DFT results

tantalum nitride Ta5N6 in P63/mcm, hexagonal, Au_i center; r²SCAN; q_Bader(Au) 0.27 e; atomic magnetic moment of gold 0 μ_B; relaxation volume ΔV_rel 17.8 Å^3; d_min(Au-N) 1.93 Å
an extra Au atom in amorphous W50Si20N30, relaxed from the largest voids, mean over sites; r²SCAN (remark: a learned potential made the glass); net Bader charge on Au at the saddle point of the lowest-barrier jump -0.98 e; volume of the Bader basin of Au at the easiest hop's saddle 20.9 Å^3; magnetic moment on Au at the transition state for the lowest-energy-barrier hop 0 μ_B; d_min(Au–X), X = any atom, at the lowest-energy-barrier saddle point 2.43 Å